First-principles data

Ti3Pd (Cmcm)
functional: DFT-r2SCAN
enthalpy of formation: -0.3 eV atom⁻¹

Ta2Ti2GeSi (P4mm)
functional: r2SCAN-L
enthalpy of formation: -0.5 eV atom⁻¹

B4P3N (#44)
functional: r2SCAN+rVV10
enthalpy of formation: -0.2 eV atom⁻¹

NbWTiC3 (#156)
functional: WC
remark: doubtful: it includes the strain energy of another functional's geometry
enthalpy of formation: 0.1 eV atom⁻¹